Simulation summary

1. Si diffusion along the Σ9 (221)[1-10] symmetric tilt grain boundary in fcc Ir: PBEsol (remark: the same calculation in r2SCAN missed its lab check) Em(Si_Ir–V_Ir) along [11̄0] 1.49 eV, Em(Si_Ir–V_Ir) along [114̄] 1.85 eV, migration energy of the Si interstitial or interstitialcy along [11̄0] 1.01 eV, migration energy of the Si interstitial or interstitialcy along [114̄] 4.11 eV